First-principles data

## Sn5Ag3Ba2 (#115), 119Sn Mössbauer resonance
r2SCAN results
mean isomer shift against CaSnO3 or SnO2: 2.32 mm/s

## Sn5CoLa (#123), 119Sn Mössbauer resonance
r2SCAN results
mean isomer shift against CaSnO3 or SnO2: 2.31 mm/s

## Sn3InY2 (#65), 119Sn Mössbauer resonance
r2SCAN results
mean isomer shift against CaSnO3 or SnO2: 2.20 mm/s

## Ba2PdAu3Sn4 (P-4m2), 119Sn Mössbauer spectrum
r2SCAN results
mean isomer shift against CaSnO3 or SnO2: 2.05 mm/s

## Sn3TeSe3 (#11), 119Sn Mössbauer resonance
r2SCAN+rVV10 results
mean isomer shift against CaSnO3 or SnO2: 2.85 mm/s

## Y2CoSn4 (Amm2), 119Sn Mössbauer spectrum
r2SCAN results
mean isomer shift against CaSnO3 or SnO2: 1.96 mm/s

## Sn4PtSr (#63), 119Sn Mössbauer resonance
r2SCAN results
mean isomer shift against CaSnO3 or SnO2: 2.39 mm/s

## Sn4Pt2Cr (#166), 119Sn Mössbauer resonance
r2SCAN results
mean isomer shift against CaSnO3 or SnO2: 1.92 mm/s

## Sn4AuCu3Ca2 (#115), 119Sn Mössbauer resonance
r2SCAN results
mean isomer shift against CaSnO3 or SnO2: 1.91 mm/s

## Sn6Au3Ba2 (#189), 119Sn Mössbauer resonance
r2SCAN results
mean isomer shift against CaSnO3 or SnO2: 2.32 mm/s

## Sn8PtLa4 (#25), 119Sn Mössbauer resonance
r2SCAN results
mean isomer shift against CaSnO3 or SnO2: 2.12 mm/s

## BiSn4In5 (#123), 119Sn Mössbauer resonance
r2SCAN results
mean isomer shift against CaSnO3 or SnO2: 2.88 mm/s